Relaxed structures from a DFT study of an ordered monolayer of the thiol C18H38S (R-SH → RS* + H*, R = octadecyl, H* on a surface anion) on bare monoclinic HfO2(001)

They can include metastable forms, forms that only their symmetry keeps from distorting, and reference structures, such as a clean host or a free molecule. Many lattices were held, and may come from another functional. Learned potentials proposed many of the starting structures, and made any amorphous part.

A slab (36 C, 76 H, 24 Hf, 48 O and 2 S atoms), relaxed in rev-vdW-DF2 with the first 18 atoms held:
186
Lattice="-10.179 5.1842 0 -5.0895 -5.1842 0 0 0 54" pbc="T T F"
O -11.226 -1.498 1
O -6.136 -1.498 1
O -11.226 3.686 1
O -13.978 1.035 1.263
O -8.889 1.035 1.263
O -3.799 1.035 1.263
Hf -12.462 -0.235 1.895
Hf -7.373 -0.235 1.895
Hf -2.283 -0.235 1.895
Hf -4.983 -2.785 2.099
Hf -10.072 2.399 2.099
Hf -4.983 2.399 2.099
O -8.629 -1.515 2.667
O -3.539 -1.515 2.667
O -8.629 3.67 2.667
O -6.546 -3.885 2.998
O -11.635 1.299 2.998
O -6.546 1.299 2.998
O -11.34 -1.209 3.578
O -6.237 -1.229 3.569
O -11.341 3.97 3.6
O -4.219 -3.592 3.996
O -9.322 1.62 4.003
O -4.211 1.594 3.992
Hf -7.696 -2.381 4.459
Hf -2.61 -2.394 4.478
Hf -7.715 2.82 4.463
Hf -5.425 -4.961 4.841
Hf -10.539 0.242 4.829
Hf -5.421 0.212 4.814
O -8.917 -0.962 5.234
O -3.851 -1.042 5.311
O -8.949 4.171 5.31
O -6.991 -3.893 5.741
O -12.104 1.292 5.737
O -6.989 1.3 5.726
O -6.566 -1.35 6.156
O -1.479 -1.358 6.232
O -11.676 -1.336 6.155
O -4.64 0.964 6.645
O -4.619 -4.176 6.698
O -9.749 0.994 6.706
Hf -13.194 -0.228 7.13
Hf -8.125 -0.235 7.058
Hf -3.016 -0.233 7.098
Hf -5.885 2.358 7.418
Hf -5.831 -2.788 7.499
Hf -10.912 2.392 7.589
O -9.339 -1.658 7.786
O -4.308 -1.497 8.032
O -9.311 3.602 8.022
O -7.358 -3.924 8.353
O -12.375 1.179 8.404
O -7.427 1.277 8.353
O -11.999 -1.359 8.826
O -7.028 -1.278 8.774
O -1.962 -1.237 8.912
O -5.024 1.548 9.261
O -4.996 -3.536 9.389
O -10.096 1.661 9.483
Hf -8.589 -2.394 9.67
Hf -3.586 -2.173 9.928
Hf -8.403 2.698 9.866
Hf -11.263 0.108 10.045
Hf -6.26 0.197 9.977
Hf -1.253 0.333 10.085
O -9.618 -0.945 10.486
O -9.684 4.279 10.607
O -4.894 -0.991 10.79
O -7.484 -3.467 10.92
O -12.684 1.478 10.918
O -7.522 1.27 10.985
H -9.584 4.307 11.586
H -12.62 1.579 11.89
S -12.337 -1.101 12.063
S -2.05 -1.132 12.108
H -5.481 2.462 12.435
H -9.475 -0.525 12.71
H -3.616 0.567 12.841
H -6.462 -3.646 13.084
C -11.048 -1.947 13.055
C -2.82 -0.012 13.334
C -10.014 -0.942 13.575
H -9.349 1.765 13.561
C -6.832 -4.279 13.911
H -6.496 2.731 13.875
H -11.497 0.594 13.991
H -3.275 -0.651 14.111
H -6.543 -1.557 14.162
H -9.262 -1.502 14.16
H -0.887 0.296 14.256
C -10.562 0.201 14.433
C -9.561 1.351 14.568
H -8.968 4.125 14.609
H -8.372 -3.096 14.882
H -8.592 0.96 14.938
C -7.313 -3.367 15.045
C -6.466 -2.095 15.129
H -11.028 2.835 15.138
H -5.398 -2.375 15.231
H -6.123 0.642 15.289
H -10.843 -0.175 15.435
C -10.045 2.465 15.493
C -9.074 3.641 15.601
H -13.683 1.221 15.699
H -8.064 3.265 15.861
H -7.286 -3.908 16.01
H -7.927 -0.895 16.185
C -6.851 -1.149 16.263
C -6.024 0.137 16.272
H -10.708 -2.3 16.445
H -0.366 -0.19 16.438
H -4.95 -0.117 16.373
H -10.225 2.046 16.503
C -9.502 4.678 16.639
C -13.691 0.727 16.692
H -3.07 -1.691 16.847
H -12.645 0.412 16.878
H -6.734 -1.666 17.235
H -7.491 1.38 17.268
C -6.423 1.106 17.384
C -5.572 2.375 17.428
H -4.988 -3.154 17.592
H -4.509 2.099 17.576
H -9.526 4.201 17.639
H -10.204 -0.068 17.65
C -3.935 -3.454 17.763
C -3.054 -2.207 17.829
H -2.618 0.542 18.042
H -12.18 2.676 17.993
H -12.146 -1.535 18.357
H -6.352 0.589 18.361
C -11.093 -1.837 18.526
C -10.214 -0.592 18.627
H -3.925 -3.957 18.751
H -9.165 -0.896 18.814
H -4.533 -0.932 18.765
H -9.774 2.147 18.836
C -3.48 -1.234 18.927
C -2.602 0.014 19.016
H -7.297 -2.417 19.223
H -1.547 -0.287 19.178
H -11.712 0.686 19.528
H -5.997 2.819 19.5
C -10.663 0.382 19.716
C -9.783 1.628 19.815
H -3.465 -1.76 19.901
H -8.734 1.325 20.002
H -4.087 1.271 19.965
H -9.354 4.374 20.013
C -3.029 0.98 20.12
C -7.252 -2.948 20.195
H -6.191 -3.239 20.329
H -6.868 -0.193 20.404
H -10.672 -0.14 20.694
H -11.281 2.907 20.711
C -10.232 2.607 20.9
C -9.354 3.856 20.993
H -3 0.458 21.097
H -3.83 -3.773 21.176
H -8.721 -1.7 21.181
H -8.305 3.555 21.174
C -7.66 -1.989 21.312
C -6.794 -0.73 21.37
H -5.73 -1.019 21.473
H -6.364 2.037 21.603
H -0.669 -0.049 21.897
H -10.238 2.09 21.88
C -9.797 4.836 22.079
C -14.01 0.903 22.16
H -7.608 -2.517 22.284
H -3.405 -1.508 22.329
H -12.96 0.606 22.346
H -8.233 0.514 22.397
C -7.171 0.222 22.505
C -6.294 1.473 22.549
H -5.233 1.209 22.696
H -5.327 -2.998 23.045
H -9.794 4.322 23.06
C -4.278 -3.29 23.235
C -3.399 -2.04 23.295
H -6.589 2.152 23.364
H -2.351 -2.3 23.519
H -7.099 -0.317 23.468
H -3.744 -1.334 24.067
H -4.275 -3.794 24.219
